Computed values

formula; symmetry; system; theory; remark; result; experiment
scandium aluminum oxide ScAl₃O₆; R3; -; PBEsol; -; ΔE_f -3.19 eV/atom; -
Mn-Fe-Pt compound Mn₂Fe₅Pt; Amm2; -; PET-OMat-S (machine-learned potential); -; ΔE_f 0.04 eV/atom; -
thallium oxide Tl₄O₃; P2₁/m; -; SevenNet-l3i5 (machine-learned potential); doubtful: it includes the strain energy of another functional's geometry; ΔE_f -0.64 eV/atom; -
GaB₃N₂Sb₂; Pmm2; -; rev-vdW-DF2; -; "crystallographic density D_x 4.710 g/cm3; average nearest-neighbor distance 1.703 Å; unit-cell parameter a 3.328 Å; unit-cell parameter b 6.731 Å; cell parameter along the c axis 5.880 Å; average first-shell bond length around the Sb site 2.169 Å"; -
BAl3As4; Amm2; -; LDA; -; hole effective mass m_h* harmonically averaged over directions 0.182 mₑ; -
Y-Pt-Bi compound YPtBi; F4̄3m; -; PBEsol; -; ΔE_f -1.05 eV/atom; -
ordered Ga₀.₇₅Al₀.₂₅As₀.₇₅Sb₀.₂₅; Pm; -; GFN1-xTB (tight binding); -; cell volume per atom 24.6 Å3/atom; -
ordered RuGe₀.₇₅Si₀.₂₅; R3; (0001)-plane biaxial strain: -0.75%; r²SCAN; -; "strain energy 2.186 meV per atom; average in-plane normal stress (+ tensile, − compressive) -3.185 GPa"; -
lead aluminum titanium oxide PbAl₂TiO₆; I4̄2m; -; SevenNet-l3i5 (machine-learned potential); -; softest optical mode frequency at q = 0 (negative if unstable) -269.2 1/cm; -
Pt4Ga7Al; Amm2; -; PET-OMat-S (machine-learned potential); -; "G_Hill 21.83 GPa; E_VRH 60.91 GPa"; -
lead titanium oxide PbTiO₃; I4/mcm; -; PBEsol; -; "crystallographic density D_x 8.351 g/cm3; average nearest-neighbor distance 2.105 Å; unit-cell parameter a 5.537 Å; cell parameter along the c axis 7.864 Å; average nearest-neighbor distance at the 12-coordinate Pb site 2.774 Å"; PbTiO3 (P4mm): density 7.9 g/cm³ (single crystal)
Pb2YNbO6; Fm-3m; -; PBE+rVV10L; -; conduction-band effective mass 0.28 mₑ; -